ScOCl (Pmmn)
functional: r2SCAN+rVV10 shifted to the HSE06 gap
onset of direct absorption at 1 per μm: 6.08 eV
calculated onset above band gap: 0.08 eV
onset of direct absorption at 10 per μm: 6.38 eV
direct absorption at 589 nm: 0.00 per μm
efficiency of an ideal solar cell 0.5 μm thick by direct absorption: 0.0 %